DFT results

formula; space group; theory; E_f [eV atom⁻¹]
CrPd₂O₆; C2/m, No. 12; rVV10; -0.93
CaMgMo₂O₈; P422, No. 89; SCAN+rVV10; -2.63